Computed values

With r2SCAN+rVV10, we obtain for Ba8PdBi5 in I-4 a bismuth 6p occupation number per atom of 4.8 and an occupied Bi 6p band centre relative to E_F of -0.84 eV. With r²SCAN, we obtain for NiRh6Ga in C2/m a gallium 4p occupation number per atom of 2.2 and an occupied Ga 4p band centre relative to E_F of -4.16 eV. Calculations on Ba2AuIn3Ga4 in P-4m2 with r²SCAN yield an indium 5p occupation number per atom of 2.3, an occupied In 5p band centre relative to E_F of -3.16 eV, a gallium 4s occupation number per atom of 1.2, an occupied Ga 4s band centre relative to E_F of -6.19 eV, a gallium 4p occupation number per atom of 2.3 and an occupied Ga 4p band centre relative to E_F of -2.80 eV. With r²SCAN, we obtain for BaSrMgNbO6 in F-43m a barium 5p occupation number per atom of 5.9, an occupied Ba 5p band centre relative to E_F of -10.05 eV, a niobium 4d occupation number per atom of 2.6, an occupied Nb 4d band centre relative to E_F of -3.29 eV, an oxygen 2p occupation number per atom of 5.1 and an occupied O 2p band centre relative to E_F of -1.77 eV. With r²SCAN, we obtain for La3Au4Zn7 in C2/m a lanthanum 5d occupation number per atom of 2.7, an occupied La 5d band centre relative to E_F of -2.55 eV, a lanthanum 4f occupation number per atom of 0.2, an occupied La 4f band centre relative to E_F of -1.92 eV, a gold 5d occupation number per atom of 9.6 and an occupied Au 5d band centre relative to E_F of -5.01 eV. Calculations on cubic perovskite caesium calcium bromide in Pm-3m with r2SCAN+rVV10 yield a cesium 5p occupation number per atom of 6.0, a mean energy of the filled cesium 5p states measured from the valence band edge of -6.59 eV, a bromine 4p occupation number per atom of 5.8 and a mean energy of the filled bromine 4p states measured from the valence band edge of -1.08 eV. With r²SCAN, we obtain for VCuGaAl in Pmmm a vanadium 3d occupation number per atom of 4.2, an occupied V 3d band centre relative to E_F of -1.70 eV, a copper 3d occupation number per atom of 9.7, an occupied Cu 3d band centre relative to E_F of -3.67 eV, a gallium 4s occupation number per atom of 1.1 and an occupied Ga 4s band centre relative to E_F of -7.48 eV. With r2SCAN+U, we obtain for CsInNpCl6 in P312 a neptunium 5f occupation number per atom of 3.8, a mean energy of the filled neptunium 5f states measured from the valence band edge of -1.61 eV, a chlorine 3p occupation number per atom of 5.4 and a mean energy of the filled chlorine 3p states measured from the valence band edge of -2.44 eV. Calculations on Cu3SbS4 in P-43m with r²SCAN yield a copper 3d occupation number per atom of 9.7, an occupied Cu 3d band centre relative to E_F of -2.26 eV, an antimony 5s occupation number per atom of 1.6, an occupied Sb 5s band centre relative to E_F of -10.69 eV, an antimony 5p occupation number per atom of 2.4 and a sulfur 3p occupation number per atom of 4.8. With r²SCAN, we obtain for Pt3GeSi2 in P21/m a silicon 3p occupation number per atom of 2.7 and an occupied Si 3p band centre relative to E_F of -4.93 eV. Calculations on TiVSi2As2 in P4mm with r²SCAN yield a titanium 3d occupation number per atom of 3.1, an occupied Ti 3d band centre relative to E_F of -1.96 eV, a vanadium 3d occupation number per atom of 4.1, an occupied V 3d band centre relative to E_F of -2.03 eV, a silicon 3p occupation number per atom of 2.9 and an arsenic 4s occupation number per atom of 1.7. Calculations on olivine-type Yb2ZnS4 with r²SCAN yield an ytterbium 5d occupation number per atom of 1.9, an ytterbium 4f occupation number per atom of 13.3, an occupied Yb 4f band centre relative to E_F of -1.63 eV, a zinc 3d occupation number per atom of 10, an occupied Zn 3d band centre relative to E_F of -5.99 eV and a sulfur 3p occupation number per atom of 4.8. With r²SCAN, we obtain for cubic double perovskite Sr2GaSbO6 an antimony 5p occupation number per atom of 1.1, a mean energy of the filled antimony 5p states measured from the valence band edge of -4.78 eV, an oxygen 2p occupation number per atom of 5.2 and a mean energy of the filled oxygen 2p states measured from the valence band edge of -2.12 eV. With r²SCAN, we obtain for FeCo5Pt12 in Cmmm an iron 3d occupation number per atom of 6.4, an occupied Fe 3d band centre relative to E_F of -3.84 eV, a cobalt 3d occupation number per atom of 7.6, an occupied Co 3d band centre relative to E_F of -2.75 eV, a platinum 5d occupation number per atom of 9.0 and an occupied Pt 5d band centre relative to E_F of -3.48 eV. Calculations on YbUPo4 in Imm2 with r2SCAN+rVV10 yield a uranium 5f occupation number per atom of 2.9, an occupied U 5f band centre relative to E_F of -0.74 eV, a polonium 6p occupation number per atom of 4.2 and an occupied Po 6p band centre relative to E_F of -2.26 eV. Calculations on ScMg2In in P4/mmm with r²SCAN yield a scandium 3d occupation number per atom of 2.1, an occupied Sc 3d band centre relative to E_F of -1.10 eV, an indium 5s occupation number per atom of 1.5, an occupied In 5s band centre relative to E_F of -5.59 eV, an indium 5p occupation number per atom of 3.3 and an occupied In 5p band centre relative to E_F of -2.07 eV. With r2SCAN+rVV10, we obtain for ordered WSe0.5S1.5 in Pm a tungsten 5d occupation number per atom of 4.9, a mean energy of the filled tungsten 5d states measured from the valence band edge of -3.81 eV, a selenium 4p occupation number per atom of 4.2, a mean energy of the filled selenium 4p states measured from the valence band edge of -3.89 eV, a sulfur 3p occupation number per atom of 4.3 and a mean energy of the filled sulfur 3p states measured from the valence band edge of -4.25 eV. Calculations on C15H18N2O4S in P-1 with r2SCAN+rVV10 yield a carbon 2p occupation number per atom of 2.7, a mean energy of the filled carbon 2p states measured from the valence band edge of -4.98 eV, a hydrogen 1s occupation number per atom of 0.7, a mean energy of the filled hydrogen 1s states measured from the valence band edge of -5.09 eV, an oxygen 2p occupation number per atom of 4.5 and a mean energy of the filled oxygen 2p states measured from the valence band edge of -4.08 eV. With r²SCAN, we obtain for olivine-type CaYGaO4 an oxygen 2p occupation number per atom of 5.1 and a mean energy of the filled oxygen 2p states measured from the valence band edge of -1.31 eV. With r2SCAN+rVV10, we obtain for LiBaInSb2 in I-4m2 a barium 5p occupation number per atom of 6.0, a mean energy of the filled barium 5p states measured from the valence band edge of -14.40 eV, an indium 5s occupation number per atom of 1.1, a mean energy of the filled indium 5s states measured from the valence band edge of -6.49 eV, an indium 5p occupation number per atom of 2.1 and an antimony 5s occupation number per atom of 1.7. With r2SCAN+rVV10, we obtain for MnSbTe in P3m1 a tellurium 5s occupation number per atom of 1.9, an occupied Te 5s band centre relative to E_F of -11.48 eV, a tellurium 5p occupation number per atom of 4.4 and an occupied Te 5p band centre relative to E_F of -3.11 eV. With r²SCAN, we obtain for CuAg2Zn8 in C2/m a copper 3d occupation number per atom of 9.8, an occupied Cu 3d band centre relative to E_F of -3.62 eV, a silver 4d occupation number per atom of 9.8, an occupied Ag 4d band centre relative to E_F of -5.70 eV, a zinc 3d occupation number per atom of 10 and an occupied Zn 3d band centre relative to E_F of -8.02 eV. Calculations on Pd5SbAs in P4/mmm with r²SCAN yield a palladium 4d occupation number per atom of 9.3, an occupied Pd 4d band centre relative to E_F of -3.28 eV, an antimony 5s occupation number per atom of 1.6, an occupied Sb 5s band centre relative to E_F of -10.15 eV, an antimony 5p occupation number per atom of 3.3 and an occupied Sb 5p band centre relative to E_F of -4.56 eV. Calculations on GdFe(CN)6·4H2O in Cmcm with r2SCAN+rVV10 yield a hydrogen 1s occupation number per atom of 0.4 and a mean energy of the filled hydrogen 1s states measured from the valence band edge of -7.47 eV. Calculations on Ga4Cr2O9 in P-3c1 with r2SCAN+U yield an oxygen 2p occupation number per atom of 5.0 and a mean energy of the filled oxygen 2p states measured from the valence band edge of -3.30 eV. Calculations on ScNi5Si2 in Immm with r²SCAN yield a scandium 3d occupation number per atom of 1.9, an occupied Sc 3d band centre relative to E_F of -2.44 eV, a nickel 3d occupation number per atom of 8.9, an occupied Ni 3d band centre relative to E_F of -2.35 eV, a silicon 3p occupation number per atom of 3.1 and an occupied Si 3p band centre relative to E_F of -4.47 eV. Calculations on MgV3O4F4 in Pm with r2SCAN+U yield a vanadium 3d occupation number per atom of 3.0, a mean energy of the filled vanadium 3d states measured from the valence band edge of -2.98 eV, an oxygen 2p occupation number per atom of 4.9, a mean energy of the filled oxygen 2p states measured from the valence band edge of -4.26 eV, a fluorine 2p occupation number per atom of 5.7 and a mean energy of the filled fluorine 2p states measured from the valence band edge of -6.44 eV. With r2SCAN+rVV10, we obtain for C11H18N2Sn in P-1 a nitrogen 2p occupation number per atom of 3.6, a mean energy of the filled nitrogen 2p states measured from the valence band edge of -4.42 eV, a hydrogen 1s occupation number per atom of 0.6, a mean energy of the filled hydrogen 1s states measured from the valence band edge of -6.08 eV, a tin 5s occupation number per atom of 1.0 and a mean energy of the filled tin 5s states measured from the valence band edge of -7.63 eV. With r²SCAN, we obtain for K2Sn(NH2)6 in R-3 a potassium 3p occupation number per atom of 6.0, a mean energy of the filled potassium 3p states measured from the valence band edge of -12.27 eV, a tin 5s occupation number per atom of 0.9, a mean energy of the filled tin 5s states measured from the valence band edge of -7.07 eV, a tin 5p occupation number per atom of 1.2 and a mean energy of the filled tin 5p states measured from the valence band edge of -3.29 eV. Calculations on Cu2AuAlSe4 in I-42m with r²SCAN yield a copper 3d occupation number per atom of 9.6, an occupied Cu 3d band centre relative to E_F of -2.29 eV, a gold 5d occupation number per atom of 9.6, an occupied Au 5d band centre relative to E_F of -3.71 eV, an aluminum 3p occupation number per atom of 1.7 and a selenium 4p occupation number per atom of 4.7. Calculations on Ba4Rh3NbO12 in R-3m with r²SCAN yield an oxygen 2p occupation number per atom of 5.0 and an occupied O 2p band centre relative to E_F of -3.50 eV. With r2SCAN+rVV10, we obtain for AgMnTe3 in R-3 a silver 4d occupation number per atom of 9.8, an occupied Ag 4d band centre relative to E_F of -4.43 eV, a manganese 3d occupation number per atom of 5.6, an occupied Mn 3d band centre relative to E_F of -3.18 eV, a tellurium 5s occupation number per atom of 1.9 and an occupied Te 5s band centre relative to E_F of -11.24 eV.